DFT results

Calculations on one CH4 molecule in low-density amorphous SiO₂ (at one cell's bottleneck, in a ring of 9 Si and 9 O atoms, centred 2.62 Å from the nearest atom of the undisturbed glass, closest contact H to O 2.24 Å) with PBE0-D3(BJ) on r²SCAN+rVV10 geometries (remark: not checked against measurements; the glass is a bond-switching model) yield an E_a for permeation (highest transition state on the easiest route through the glass vs. the free gas) of 0.03 eV and an energy barrier for diffusion along the easiest path through the glass (highest point minus lowest-energy site) of 0.35 eV.